Calculated properties

When the point defect Se_S (3-fold site) in Chevrel-phase Mo₆TlS₈ (1 in 16) is calculated with r2SCAN meta-GGA, the electronic DOS in a window of about ±0.4 eV centered on the Fermi energy is 0.570 states/eV per atom. When the neutral point defect V_Ir (site 3 of 3) in tetragonal MoIr₅Al₄ (space group P4/mmm) (40-atom cell) is calculated with r2SCAN meta-GGA, the electronic DOS in a window of about ±0.4 eV centered on the Fermi energy is 0.244 states/eV per atom. When Ge substituting for In in MgLa3Pt2AuIn2 (space group Amm2) (1 in 8) is calculated with DFT (PBEsol), the electronic DOS in a window of about ±0.4 eV centered on the Fermi energy is 0.621 states/eV per atom. When Ru-site vanadium in tetragonal Ru₂Al₃ (space group I4/mmm) (1 in 10) is calculated with r2SCAN-L, the electronic DOS in a window of about ±0.4 eV centered on the Fermi energy is 0.304 states/eV per atom, the spin polarisation near the Fermi level is 7.45 %, the net magnetic moment of the simulation cell (spin only) is 1.327 μB and the largest single-site spin moment (m_max) is 1.156 μB.